Simulation summary

Compound	Symmetry	System	Method	Remark	Formation energy E_f [eV]
zirconium titanium telluride (ZrTiTe4)	P2/m	neutral Te_Ti center, 24-atom simulation cell, with respect to the elemental phases	DFT (LDA)	-	3.26
YRhAl5 intermetallic	P4/mmm	neutral He_i center, 56-atom simulation cell, with respect to the elemental phases	vdW-DF3-opt2	doubtful: it includes the strain energy of another functional's geometry	1.25